Computed values

Ir3Ba2 (space group Cmce) by r2SCAN → volume 24.9 Å3/atom